Calculated properties

When Ca on Ta's site in Ta3N5 in Cmcm (on the 4c site with 6 N neighbours at a mean 2.08 Å) is calculated with r2SCAN meta-GGA (remark: a lower state may be missing; this charge state isn't settled), the local moment on the Ca atom (charge 0, in its PAW sphere) is 0.00 μB.